Simulation summary

| Formula | System | Theory | Remark | Shortest distance from the molecule's Hf to an inhibitor's H [Å] | Height of the precursor's Hf above the undisturbed layer's top heavy atom [Å] | Net Bader charge of the adsorbed molecule [e] |
|---|---|---|---|---|---|---|
| clean W(110) | methoxo(methyl)bis(methylcyclopentadienyl)hafnium adsorbed on a full inhibitor layer of butylphosphonic acid (bound by BuPO3H2 → PC4H10O3* + ½ H2; 5.4 per nm²), less one molecule per cell,, 1.48 nm² surface unit cell | r2SCAN+rVV10 | the reference layer relaxed to a lower form | 3.36 | 3.0 | 0.01 |
| clean Mo(110) | HfCl4 adsorbed on a full inhibitor layer of acetylacetone (enol) (bound by Hacac → C5H7O2* + ½ H2; 3.3 per nm²), 1.54 nm² surface unit cell | r2SCAN+rVV10 | - | 2.56 | 2.5 | -0.03 |